{"formula": "amorphous HfO₂ with 6.7×10¹⁴ OH/cm²", "case": "reaction O-H* + HfCp(NMe2)3 → O-Hf(C5H5)(NMe2)2* + HNMe2 (HfCp(NMe2)3 = (cyclopentadienyl)tris(dimethylamido)hafnium) at a full inhibitor layer of 1,3-dimethylimidazol-2-ylidene (bound by IMe + H* → C5H9N2*; 0.8 per nm²), cell footprint 1.19 nm², gas pressure set to 10 Pa", "xc": "transition-state theory on optB88-vdW//r²SCAN+rVV10", "remark": "not checked against measurements; from a constrained structure, not a true saddle; one patch of a glass that a learned potential made; the rate leaves out the wait in a deeper state, so may be far too fast; the top may be a constrained point on the way into the layer; with estimated vibrations", "log10 of the reverse rate constant in s⁻¹ at 250 °C": 1.0, "base-10 logarithm of the reactive sticking coefficient, 250 °C": -0.9}